rhombohedral SbSeCl (space group R-3m, No. 166), atomically thin sheet, 5-layer stack | PBEsol+D3(BJ) (remark: doubtful) | electron affinity: 5.52 eV